Pd₂In in Fd3̄m, no. 227 (using the Ni₂In cell parameters) was studied in optB88-vdW, where its mean density of states in a window of roughly ±0.2 eV centred on EF equals 0.588 states/eV per atom.